Pm-3m YAg(100) on Cmcm CaSO4(010); r2SCAN+rVV10 (remark: this method failed a lab check: work of separation); work of separation: 0.70 J/m²
interstitial O at the TiN(111)/Si(111) interface, 1.95×10¹⁴ per cm²; DFT (r2SCAN) (remark: another sort of site lies lower; a lone dopant may differ; an idealized interface; this method failed its lab check); electron Schottky barrier height shift, doped minus undoped: 0.20 eV
junction between InAs1−xSbx (x = 0.5625) and InxAl1−xSb (x = 0.375), coherently strained to (001)-oriented InAs0.25Sb0.75; HSE06 with spin–orbit coupling (remark: a layer has next to no gap); electron barrier from InAs0.4375Sb0.5625 into In0.375Al0.625Sb: 1.055 eV; hole barrier from InAs0.4375Sb0.5625 into In0.375Al0.625Sb: 0.054 eV; computed bandgap of InAs0.4375Sb0.5625: -0.090 eV; computed bandgap of In0.375Al0.625Sb: 1.019 eV
Ti3Ni deposited on hafnium oxide; DFT (r2SCAN) (remark: a learned potential made the glass; this method failed a lab check: effective work function on HfO₂); WF_eff: 3.560 eV
indium tantalate (010)/ScAlN2(010) [wurtzite (10-10)] interface; r2SCAN+rVV10; work of separation: 2.19 J/m²; shortest nearest-neighbor distance across the interface: 2.10 Å; interface dipole (ID): 1.02 eV
bismuth germanate (100)/silica(001) [I-42d] interface; r2SCAN+rVV10; shortest nearest-neighbor distance across the interface: 1.60 Å
Pd2B deposited on 4H-SiC(000-1); r2SCAN with HSE06 band edges (remark: this method failed its lab check); Ec − EF at the interface: 0.72 eV; EF − Ev at the interface: 2.41 eV
a-SiO2/largely crystalline HfO2 with a layer of (In,Li)Ox, In:Li = 50:50; DFT (r2SCAN) (remark: a learned potential made the glass); ΔVt: -0.662 V; thickness increase: 1.673 Å; E_form per cation w.r.t. crystalline oxide: -0.132 eV
crystalline MoAlC2 deposited on alumina, interfacial oxygen 7 nm⁻²; DFT (r2SCAN) (remark: a learned potential made the glass; this method failed its lab check); WF_eff: 4.665 eV
rhodium(111) bonded to sodium chloride (001) (rock salt structure); r2SCAN+rVV10 with HSE06 band edges; Ec − EF at the interface: 2.96 eV
S in Pd at 700 K; DFT (r2SCAN); grain-boundary segregation free energy ΔG_seg: -1.234 eV; E_seg at the most stable site: -1.600 eV; volume increase per atom of solute in solid solution: 20.245 Å3
monoclinic HZO(001)/molybdenum(100) interface; r2SCAN+rVV10 (remark: an idealized interface; this method failed its lab check); frozen-ion A/C of the interface: -1.2 m²/F; frozen-ion interfacial contribution to the equivalent oxide thickness: -0.4 Å